First-principles data

The (1 0 0) face of Al₃In₂P₅ (C2, No. 5) (13.3 Å slab) was studied in PBEsol+D3(BJ), where its ionization potential (IP) equals 4.62 eV.
Within optPBE-vdW, a two-dimensional crystal of NiO₂ (P6₃mc, No. 186) (3-layer-thick film) is found to have an ionization potential (IP) of 8.31 eV.
Within DFT-LDA, the (112̄0) face of Li₂HCl (R3̄m, No. 166) (8.3 Å slab) is found to have an ionization potential (IP) of 5.39 eV.
Within GGA-PBEsol, the (1 0 0) face of Sc₂YN₃ (Pmmn, No. 59) (6.5 Å slab) is found to have an ionization potential (IP) of 3.13 eV.
Within PBEsol+D3, the (0 0 1) face of PbLaO₂Cl (P2₁/m, No. 11) (15.8 Å slab) is found to have an ionization potential (IP) of 4.98 eV.
Within r2SCAN+D3(BJ), a two-dimensional crystal of Zr₄HfSe₁₀ (C2/m, No. 12) (2-layer-thick film) is found to have an ionization potential (IP) of 5.94 eV.
The (010) surface of Mg6S5Se (C2/m) (16.6 Å film) was studied in WC, where its ionization potential (IP) equals 5.02 eV.
Within HSE, the (0 1 0) face of PdNaKS₂ (Cmc2₁, No. 36) (11.0 Å slab) is found to have an ionization potential (IP) of 4.24 eV.
The (0 0 1) face of AlGa₂InO₆ (C2/c, No. 15) (10.4 Å slab) was studied in r²SCAN, where its ionization potential (IP) equals 6.89 eV.
Within GGA-PBEsol, the (1 0 0) face of Sc₂Se₂Te (Immm, No. 71) (7.8 Å slab) is found to have an ionization potential (IP) of 4.83 eV.
The (010) surface of DyTaO4 (P2/c) (5.4 Å film) was studied in EV93 (remark: not the ground state), where its ionization potential (IP) equals 5.71 eV.
The (0 1 0) face of BiLaO₃ (P2₁/c, No. 14) (6.3 Å slab) was studied in HISS+SOC, where its ionization potential (IP) equals 5.97 eV.
Within r²SCAN, the (0 1 0) face of orthorhombic InAgSe₂ (12.8 Å slab) is found to have an ionization potential (IP) of 5.76 eV.
Within WC, the (1 0 0) face of GaNa₃I₄ (I4/mmm, No. 139) (16.0 Å slab) is found to have an ionization potential (IP) of 4.80 eV.
The (10-10) surface of Ba2MgF6 (P-3m1) (5.0 Å film) was studied in GGA-PBEsol, where its ionization potential (IP) equals 5.51 eV.
A sheet of Cu2SnCl6 (R3) (2 layers) was studied in r2SCAN+D3(BJ) (remark: doubtful), where its ionization potential (IP) equals 6.04 eV.